| Crystal | System | Method | Remark | Result |
|---|---|---|---|---|
| GaSb (F-43m) with Cd on 3.12% of the Ga sites (5.5×10²⁰ cm⁻³) | periodic array of neutral dopants, at the undoped r2SCAN+rVV10 lattice, no spin-orbit coupling | LAK on r²SCAN geometries | not checked against measurements | energy of the L valley above the CBM (undoped) 0.126 eV; change in L-valley energy upon doping, measured from the conduction band edge -0.006 eV; energy of the Δ valley (0.81 of the way from Γ to X) above the conduction band minimum in the undoped host 0.455 eV; doping-induced shift of the conduction band valley at 0.81 of the way from Γ to X relative to the band edge -0.002 eV |
| ZnTe:Ga (F-43m, [Ga] = 1.1×10²¹ cm⁻³, 6.25% of the Zn sublattice) | periodically repeated neutral impurity, at the pure host's r2SCAN+rVV10 lattice constants, SOC not included | LAK on r²SCAN geometries | not checked against measurements; its carriers are neither clearly free nor bound | energy of the L valley above the CBM (undoped) 0.256 eV |
| GaP:Ge (F-43m, [Ge] = 1.5×10²¹ cm⁻³, 6.25% of the P sublattice) | periodically repeated neutral dopants, lattice constants fixed at the undoped r2SCAN values, no SOC | LAK on r²SCAN geometries | not checked against measurements | energy of the L valley above the CBM (undoped) 0.234 eV; change in L-valley energy upon doping, measured from the conduction band edge -0.002 eV; energy of the zone-centre electron valley measured from the conduction-band edge, without doping 0.657 eV; Gamma-valley energy shift with respect to the CB edge due to doping 0.062 eV |
| silicon-doped GaSb (F-43m) with a dopant concentration of 2.7×10²⁰ atoms/cm³ (1.56% of the antimony replaced) | periodically repeated neutral impurity, at the pure host's r2SCAN+rVV10 lattice constants, SOC not included | r2SCAN meta-GGA | not checked against measurements | energy of the L valley above the CBM (undoped) 0.194 eV; change in L-valley energy upon doping, measured from the conduction band edge -0.004 eV; energy of the Δ valley (0.81 of the way from Γ to X) above the conduction band minimum in the undoped host 0.558 eV; doping-induced shift of the conduction band valley at 0.81 of the way from Γ to X relative to the band edge -0.006 eV |